Calculated properties

CsYMgTe$_{3}$ (Cmcm, #63) by r²SCAN+rVV10 → density 4.69 g/cm³, E$_{hull}$ (compound itself excluded from the hull) -10 meV/atom, cohesive energy per atom 3.88 eV/atom
Ba2SrSb2 (Pnma) by r²SCAN+rVV10 → density 4.86 g/cm³, E$_{hull}$ (compound itself excluded from the hull) 14 meV/atom, cohesive energy per atom 3.67 eV/atom
ZrTiO$_{4}$ (P2/c, #13) by HSE06 → average volume per atom 11 Å3/atom
YCuO$_{3}$ (Pnma, #62) by r²SCAN → magnetic moment per atom 0.0 μB per atom
Na4CuMn5O10 (C2/m) by r²SCAN → maximum on-site magnetic moment 3.23 μB, μ_0M_s 0.00 T, energetic preference for ferromagnetism over the lowest-lying alternative ordering -68 meV per magnetic atom
Y2FeMoO7 (No. 74) by r²SCAN+U → density 5.55 g/cm³, E$_{hull}$ (compound itself excluded from the hull) 37 meV/atom
Na$_{3}$NbO$_{4}$ (I$\bar{4}$2m, #121) by r²SCAN → E$_{form}$ -2.4 eV/atom
Yb$_{2}$Al$_{3}$Si$_{3}$ (Amm2, #38) by r²SCAN → E$_{form}$ -0.4 eV/atom